Calculated properties

Compound  Space group  System  Method  Energy of disordered spins above the order [meV per spin]  Share of their size that disordered spins keep [%]  Change of pressure as the spins disorder [GPa]
tetragonal Fe7As  I4/mmm  transition: Curie  PBE  171  92  -0.4